First-principles data

Ca₂Ir₂Si₂C (space group C2/m, No. 12) | r2SCAN | average net Bader charge per Ca atom 1.40 e | average net Bader charge per Ir atom -1.20 e | average net Bader charge per Si atom 0.27 e | average net Bader charge per C atom -0.92 e
Ba₃NpN₄ (space group Pmn2₁, No. 31) | r2SCAN | average net Bader charge per Ba atom 1.37 e | average net Bader charge per Np atom 2.14 e | average net Bader charge per N atom -1.57 e
Cs₂NaFeF₆ (space group Fm-3m, No. 225) | r2SCAN+U | average net Bader charge per Cs atom 0.92 e | average net Bader charge per Na atom 0.92 e | average net Bader charge per Fe atom 2.12 e | average net Bader charge per F atom -0.81 e
Sc₃SbS (space group C2/c, No. 15) | r2SCAN | average net Bader charge per Sc atom 1.20 e | average net Bader charge per Sb atom -1.88 e | average net Bader charge per S atom -1.73 e
Y₂AgZn₄Ga₃ (space group P-4m2, No. 115) | r2SCAN | average net Bader charge per Y atom 1.69 e | average net Bader charge per Ag atom -0.61 e | average net Bader charge per Zn atom -0.29 e | average net Bader charge per Ga atom -0.54 e
Sc2CoNi (space group P4/mmm) | r2SCAN | average net Bader charge per Sc atom 1.46 e | average net Bader charge per Co atom -1.45 e | average net Bader charge per Ni atom -1.46 e
Ca3Ni2 (space group Cmmm) | r2SCAN | average net Bader charge per Ca atom 1.12 e | average net Bader charge per Ni atom -1.37 e
chalcopyrite AgAlS2 (space group I-42d) | r2SCAN | average net Bader charge per Ag atom 0.45 e | average net Bader charge per Al atom 2.35 e | average net Bader charge per S atom -1.40 e
SrY₂Ag (space group P4mm, No. 99) | r2SCAN | average net Bader charge per Sr atom 1.13 e | average net Bader charge per Ag atom -1.72 e
Fe14GaSi (space group P4/mmm) | r2SCAN | average net Bader charge per Fe atom 0.03 e | average net Bader charge per Ga atom -0.09 e | average net Bader charge per Si atom -0.38 e
Fe₃CuAl₄ (space group P4/mmm, No. 123) | r2SCAN | average net Bader charge per Fe atom -1.70 e | average net Bader charge per Cu atom -1.30 e | average net Bader charge per Al atom 1.60 e
Ag₇Al₂ (space group P-3m1, No. 164) | r2SCAN | average net Bader charge per Ag atom -0.31 e | average net Bader charge per Al atom 1.07 e
Sr₂Pt₃Zn₆ (space group P-62m, No. 189) | r2SCAN | average net Bader charge per Sr atom 1.41 e | average net Bader charge per Pt atom -1.32 e | average net Bader charge per Zn atom 0.19 e
Nb₆Si₅ (space group Ibam, No. 72) | r2SCAN | average net Bader charge per Nb atom 0.85 e | average net Bader charge per Si atom -1.02 e
TiNi3-type ThPd₃ (space group P6₃/mmc, No. 194) | r2SCAN | average net Bader charge per Th atom 1.83 e | average net Bader charge per Pd atom -0.61 e
Ti5P3 (space group Pnma) | r2SCAN | average net Bader charge per Ti atom 1.17 e | average net Bader charge per P atom -1.94 e
CsLiTcI6 (space group P312) | r2SCAN+rVV10 | average net Bader charge per Cs atom 0.84 e | average net Bader charge per Li atom 0.90 e | average net Bader charge per Tc atom 1.06 e | average net Bader charge per I atom -0.47 e
Sc₆Fe₂Si (space group Immm, No. 71) | r2SCAN | average net Bader charge per Sc atom 1.14 e | average net Bader charge per Fe atom -2.16 e | average net Bader charge per Si atom -2.51 e
EuAmZrTiO₆ (space group F-43m, No. 216) | r2SCAN+U | average net Bader charge per Eu atom 1.65 e | average net Bader charge per Am atom 1.67 e | average net Bader charge per Zr atom 2.59 e | average net Bader charge per Ti atom 2.35 e | average net Bader charge per O atom -1.38 e
TiCuIn (space group P6₃/mmc, No. 194) | r2SCAN | average net Bader charge per Ti atom 1.15 e | average net Bader charge per Cu atom -0.68 e | average net Bader charge per In atom -0.47 e
Ba₂SrLaO₄ (space group P2/m, No. 10) | r2SCAN | average net Bader charge per Ba atom 1.26 e | average net Bader charge per Sr atom 1.50 e | average net Bader charge per La atom 1.92 e | average net Bader charge per O atom -1.49 e
Sr₃AcMn₂O₈ (space group Amm2, No. 38) | r2SCAN+U | average net Bader charge per Sr atom 1.59 e | average net Bader charge per Mn atom 1.88 e | average net Bader charge per Ac atom 2.23 e | average net Bader charge per O atom -1.34 e
NaGaCl₃ (space group P2₁/c, No. 14) | r2SCAN+rVV10 | average net Bader charge per Na atom 0.89 e | average net Bader charge per Ga atom 1.14 e | average net Bader charge per Cl atom -0.68 e
Pb₂VO(PO₄)₂ (space group P2₁/c, No. 14) | r2SCAN+U | average net Bader charge per Pb atom 1.53 e | average net Bader charge per V atom 2.19 e | average net Bader charge per P atom 3.87 e | average net Bader charge per O atom -1.44 e